{"compound": "Ru36Si54O10 with an amorphous structure", "system": "quenched from the melt", "method": "PBEsol", "remark": "its elements have begun to separate, so it may depend on the cell's size; a learned potential made the glass", "shortest O–O distance [angstrom]": 2.34, "closest O···Ru contact [angstrom]": 2.12, "closest O···Si contact [angstrom]": 1.61, "shortest Ru–Ru distance [angstrom]": 2.64, "closest Ru···Si contact [angstrom]": 2.22, "shortest Si–Si distance [angstrom]": 2.25}
{"compound": "Ti45Al30O25 with an amorphous structure", "system": "quenched from the melt", "method": "PBEsol", "remark": "a learned potential made the glass", "shortest O–O distance [angstrom]": 2.37, "closest O···Al contact [angstrom]": 1.82, "closest O···Ti contact [angstrom]": 1.86, "shortest Al–Al distance [angstrom]": 2.44, "closest Al···Ti contact [angstrom]": 2.51, "shortest Ti–Ti distance [angstrom]": 2.46}